{"compound": "Bi₂TeSeS", "space_group": "C2/m", "method": "r2SCAN+D3(BJ)", "effective mass of electrons [m_0]": 0.13}
{"compound": "Rh₇Ga intermetallic", "space_group": "Fm3̄m", "system": "Si atom occupying a Ga lattice site, 1 out of 4", "method": "r2SCAN+SOC", "ΔE_sub [eV]": -0.21}
{"compound": "lanthanum platinum germanide La₃Pt₄Ge₂", "space_group": "C2/m", "system": "(010)-oriented surface, 4.3 Å thick", "method": "PBEsol", "work function φ [eV]": 3.35}
{"compound": "BiCa₄Te₂I", "space_group": "I4/mmm", "system": "neutral I-on-Ca antisite defect (next to 2 Bi, 2 I and 2 Te), 32-atom supercell, referenced to the pure elements", "method": "r²SCAN", "remark": "doubtful: it includes the strain energy of another functional's geometry", "formation energy [eV]": 3.88}
{"compound": "tin silicide Sn₃Si₇", "space_group": "Imm2", "system": "Bi atom occupying a Si lattice site (site 1 of 7), 1 out of 21", "method": "r²SCAN", "density of states within about 0.4 eV of the Fermi energy [states/eV per atom]": 0.147}
{"compound": "molybdenum manganese boride MoMn₂B₄", "space_group": "Immm", "method": "BEEF-vdW", "density of states within about 0.2 eV of the Fermi energy [states/eV per atom]": 0.330, "spin polarisation in the vicinity of the Fermi level [%]": -39.74, "largest local magnetic moment (spin contribution) [μ_B]": 1.798}
{"compound": "CdSiSbAs", "space_group": "I2₁2₁2₁", "method": "HSE06", "Debye temperature from elastic constants [K]": 267.5}
{"compound": "Mg2ZrRh", "space_group": "P4mm", "system": "neutral Mg vacancy (13-fold site), 32-atom cell, from the pure elements", "method": "PET-OMat-S (machine-learned potential)", "formation energy [eV]": 1.41}
{"compound": "strontium iron iridium silicide Sr₄Fe₃IrSi₄", "space_group": "P4̄m2", "system": "neutral Fe monovacancy (site 1 of 3), 24-atom supercell, referenced to the pure elements", "method": "MACE-MPA-0 (machine-learned potential)", "formation energy [eV]": 0.92}
{"compound": "GaAl4PAs4", "space_group": "P1", "system": "S substituting for As (site 4 of 4), 1 in 12", "method": "r2SCAN+D3(BJ)-ATM", "remark": "doubtful", "ΔE_sub [eV]": 0.22}
{"compound": "Ba4IrCuZn2", "space_group": "P-6m2", "system": "(11-20) surface, 4.4 Å film", "method": "PBEsol", "work function φ [eV]": 2.54}
{"compound": "Mo₃NbS₄Se₄", "space_group": "Pmm2", "system": "Te atom occupying a Se lattice site (next to 3 Mo), 1 out of 8", "method": "rev-vdW-DF2", "density of states within about 0.4 eV of the Fermi energy [states/eV per atom]": 0.339}
{"compound": "niobium tungsten molybdenum carbide NbW₄MoC₆", "space_group": "P6̄m2", "system": "neutral W monovacancy (site 2 of 2), 48-atom supercell, referenced to the pure elements", "method": "r²SCAN", "formation energy [eV]": 5.96}
{"compound": "barium iron silicide BaFe₂Si₂", "space_group": "I4/mmm", "system": "(101)-oriented surface, 7.6 Å thick", "method": "HISS", "density of states within about 0.2 eV of the Fermi energy [states/eV per atom]": 0.303, "spin polarisation in the vicinity of the Fermi level [%]": 73.46, "largest local magnetic moment (spin contribution) [μ_B]": 2.939}
{"compound": "Y₂Cu₃AlGa intermetallic", "space_group": "Cm", "method": "PET-MAD-S 1.6 (machine-learned potential)", "isotropic shear modulus μ (Hill approximation) [GPa]": 35.39, "Young's modulus E in the Hill approximation [GPa]": 91.92, "maximum phonon frequency at Γ (simulation cell) [cm-1]": 302.5, "mixing energy relative to Y₂Cu₃Ga₂ and Y₂Cu₃Al₂ in the C2/m structure [meV atom⁻¹]": 3.310, "Poisson's ratio (Voigt–Reuss–Hill average)": 0.299, "longitudinal wave speed c_L in a polycrystal [km/s]": 4.484}
{"compound": "CsK₂Au₂ intermetallic", "space_group": "Cmc2₁", "system": "(100)-oriented surface, 5.1 Å thick", "method": "HSE06", "remark": "doubtful: it includes the strain energy of another functional's geometry", "surface energy σ [J/m2]": 0.12}
{"compound": "BiCa₄Te₂Br", "space_group": "I4/mmm", "system": "As atom occupying a Bi lattice site, 1 out of 5", "method": "MS2", "remark": "doubtful: it includes the strain energy of another functional's geometry", "ΔE_sub [eV]": -1.11}
{"compound": "SnI₂O₆F₂", "system": "Cl atom occupying an O lattice site (site 1 of 3) in a sheet, 1 out of 18", "method": "HISS", "remark": "doubtful", "ionization energy [eV]": 7.27}
{"compound": "scandium tin nitride Sc₂SnN", "system": "film, in (112̄0) orientation,, roughly 10 angstroms thick, using the ordered phase's crystallographic axes", "method": "HSE06", "work function φ [eV]": 3.02}
{"compound": "MnNiF6", "space_group": "R-3", "method": "LDA+U", "largest local magnetic moment (spin contribution) [μ_B]": 2.883}
{"compound": "Na3Ca2BiO6", "space_group": "Fddd", "system": "(001) surface, 14.9 Å film", "method": "HSE06", "ionization energy [eV]": 5.06}
{"compound": "SrGe₂I₆", "space_group": "C2/m", "system": "two-dimensional structure, 2-layer slab", "method": "HSE12", "ionization energy [eV]": 6.72}
{"compound": "barium copper phosphide BaCu₈P₄", "space_group": "P1̄", "method": "PBEsol", "density of states within about 0.4 eV of the Fermi energy [states/eV per atom]": 0.318}
{"compound": "Ga₅InP₂As₄", "space_group": "Cm", "system": "neutral In-on-As antisite defect (site 1 of 4), 36-atom supercell", "method": "PBEsol", "computed E_LUMO − E_HOMO [eV]": 0.000}
{"compound": "ZrNi₅Al₄ intermetallic", "space_group": "P4/mmm", "system": "(110)-oriented surface, 8.2 Å thick", "method": "r2SCAN+rVV10", "surface energy σ [J/m2]": 1.92}
{"compound": "spinel TiS₂", "system": "Ge atom occupying a Ti lattice site, 1 out of 16", "method": "HSE06", "computed widest gap in the density of states around E_F [eV]": 0.355, "computed E_LUMO − E_HOMO [eV]": 0.355, "expt.": "undoped TiS2 (CdI2 type, P-3m1): band gap 0.3 eV (single crystal)"}
{"compound": "FeAgAsO₄", "space_group": "I4̄", "method": "PBEsol", "cell volume per atom [Å^3/atom]": 13.9}
{"compound": "Mn₂GeBr₆", "space_group": "C2/m", "system": "Se atom occupying a Br lattice site (next to 2 Ge and 1 Mn), 1 out of 24", "method": "r2SCAN+rVV10", "net spin magnetisation per cell [μ_B]": 39, "largest local magnetic moment (spin contribution) [μ_B]": 4.602}
{"compound": "SrCF", "space_group": "C2/m", "system": "(010)-oriented surface, 8.1 Å thick", "method": "PBEsol", "ionization energy [eV]": 4.64}
{"compound": "Hg₅S₂Se₂Te", "space_group": "I4̄m2", "system": "(100)-oriented surface, 8.7 Å thick", "method": "PET-MAD-S 1.6 (machine-learned potential)", "surface energy σ [J/m2]": 0.19}
{"compound": "La₂Au intermetallic", "space_group": "Pnma", "system": "(001)-oriented surface, 4.7 Å thick", "method": "HSE06", "computed band-gap energy [eV]": 0.00}
{"compound": "Mg₃La₃PdAu₂ intermetallic", "space_group": "P31m", "system": "neutral Au monovacancy, 54-atom supercell", "method": "HISS", "density of states within about 0.4 eV of the Fermi energy [states/eV per atom]": 0.704}